[HSE06 hybrid DFT] monoclinic hafnium(IV) oxide, calcium–tungsten complex (CaHf–WHf) (remark: the host may rearrange around Ca_Hf–W_Hf(+3); the host may rearrange around Ca_Hf(0)): binding energy of the complex (Ca_Hf (q = 0) + W_Hf (q = +2) + h⁺ -> (Ca_Hf–W_Hf) (q = +3), energy cost of separating the pair) = 0.38 eV